Calculated properties

Q: What does HSE06 give for substitutional zinc in diamond (C) (charge 0, spin 1, about C2v symmetry)?
A: The N↑ − N↓ summed over all C atoms is 1.75 electrons and the N↑ − N↓ summed over all Zn atoms is 0.25 electrons.

Q: What does HSE06 give for a complex of substitutional gallium on the silicon site and substitutional oxygen on the carbon site in 4H-SiC (4H polytype, charge 0, spin 1/2, on the hexagonal site of Si and the quasi-cubic site of C, about C1 symmetry)?
A: The N↑ − N↓ summed over all C atoms is 0.20 electrons, the N↑ − N↓ summed over all Ga atoms is 0.04 electrons, the N↑ − N↓ summed over all O atoms is 0.10 electrons and the N↑ − N↓ summed over all Si atoms is 0.67 electrons.

Q: What does PBEsol on HSE06 geometries give for a complex of substitutional carbon on the oxygen site and substitutional lanthanum on the hafnium site in HfZrO4 (Pc) (polar orthorhombic phase, Hf and Zr in alternate (001) planes, charge 0, spin 1/2, on the O site with 2 Hf and 2 Zr at a mean 2.19 Å, about C1 symmetry) (remark: this charge is never the stable one)?
A: The N↑ − N↓ summed over all C atoms is 0.53 electrons, the N↑ − N↓ summed over all Hf atoms is 0.03 electrons, the N↑ − N↓ summed over all La atoms is 0.02 electrons, the N↑ − N↓ summed over all O atoms is 0.32 electrons and the N↑ − N↓ summed over all Zr atoms is 0.10 electrons.